Calculated properties

Compound	Case	Functional	Remark	Solute-induced increase in specific grain boundary resistance [fΩ m²]	Specific resistance [fΩ m²]	Mean probability of electron backscattering at the interface [%]	Ballistic Landauer conductance per unit area [×10¹⁵ S/m²]
B at the Σ9 symmetric tilt GB in fcc Ir with boundary plane (114) and tilt axis [11̄0]	interstitially segregated, 0.8 solute atoms per square nanometre	PBEsol + spin-orbit coupling + Landauer transport	the same calculation in r2SCAN missed its lab check on pure metals' clean boundaries; a lower structure may exist; may not be converged	-0.026	0.559	52.1	0.9317